Computed values

HSE run on Hf1 I4 in C2/c, No. 15, tantalum substitutional on hafnium finished: transition level above valence band (+1/0) = 1.24 eV, transition level below conduction band (+1/0) = 1.62 eV, transition level above valence band (0/-1) = 2.39 eV, transition level below conduction band (0/-1) = 0.48 eV
r2SCAN+U run on B1 Fe2 O12 P3 in P6_3/m, No. 176, (10-11) surface plane, outermost layer O (out of FePO2), subsurface O, FePO (out of FePO2) and O, from the bulk band edges finished: ionization energy = 7.87 eV
r2SCAN+rVV10 with HSE06 band edges run on Ac2 Bi1 Rb3 S6 in C2/m, No. 12, zirconium substitutional on actinium, growth conditions most conducive to defect formation (remark: further charges may be stable) finished: formation energy with Fermi level at valence band top (charge +1) = -1.52 eV, formation energy with Fermi level at valence band top (charge 0) = 1.43 eV, formation energy with Fermi level at valence band top (charge -1) = 4.43 eV, formation energy with Fermi level at valence band top (charge -2) = 7.42 eV, formation energy with Fermi level at valence band top (charge -3) = 10.62 eV
r2SCAN+rVV10 run on As1 Hg1 Sb1 in R3m, No. 160 finished: volume = 28.7 Å³ per atom
r²SCAN run on rock-salt MnN in Fm-3m, No. 225, dilute-limit Pt incorporation (remark: it replaces Mn) finished: heat of solution at saturation = 4.42 eV, change of volume = 6.5 Å³ per solute atom, solute moment = 0.2 μB
r²SCAN run on Ga1 Ru2 Sc8 in Imm2, No. 44, (010) surface plane, outermost layer Sc, subsurface ScRu finished: work function = 3.42 eV
r2SCAN with HSE06 band edges run on La1 O6 Pd1 Sb1 in P312, No. 149, nitrogen substitutional on oxygen finished: zero phonon line (hole capture at charge -1) = 2.50 eV, relaxation energy (hole capture at charge -1) = 0.78 eV, mean phonon energy (hole capture at charge -1) = 49 meV, lower bound on the Huang Rhys factor (hole capture at charge -1) = 16.0, classical barrier to nonradiative capture (hole capture at charge -1) = 0.95 eV, emission peak if radiative (hole capture at charge -1) = 1.72 eV
r²SCAN run on Ca2 In1 Pd3 in R-3m, No. 166, (10-11) surface plane, outermost layer a half layer of Pd, subsurface Ca finished: outer atoms move out from slab middle (Pd) = -0.15 Å